DFT results

| Compound | System | Functional | Remark | Quadrupole coupling C_Q of ¹⁷O [MHz] |
|---|---|---|---|---|
| low-density amorphous InGaZnO4 (5.53 g/cm³) | O atom (bonded to 2 In and 1 Zn; 2.66 Å from the defect) at interstitial H (charge -1; as H on metal; nearest metals Zn at 1.8 Å, In at 1.9 Å, Ga at 2.6 Å, Zn at 2.7 Å and Ga at 3.4 Å) | LAK on r2SCAN geometries | such values missed their lab check; a learned potential made the glass; usually not the lowest form at this charge | 3.67 |